DFT results

[HISS] (010)-oriented monoclinic Cd₃ZnSe₃Te surface (space group Cm, No. 8), d_slab = 6.4 Å: conduction band minimum below the vacuum level = 3.6 eV
[DFT (PBEsol)] hexagonal NaBC (space group P6̄m2, No. 187), B-site Ga (Ga_B), 1 in every 12 substituted: calculated widest band gap in the vicinity of the Fermi level = 0.428 eV, calculated energy gap between occupied and unoccupied states = 0.428 eV
[r2SCAN meta-GGA] tetragonal MgScNi (space group P4/mmm, No. 123), neutral Sc vacancy (V_Sc), supercell of 24 atoms: DOS near EF (about ±0.4 eV) = 0.595 states/eV per atom
[DFT (PBEsol)] monoclinic Zr₃TaWC₅ (space group Cm, No. 8), neutral Zr vacancy (V_Zr) (site 2 of 3), supercell of 30 atoms: DOS near EF (about ±0.4 eV) = 0.365 states/eV per atom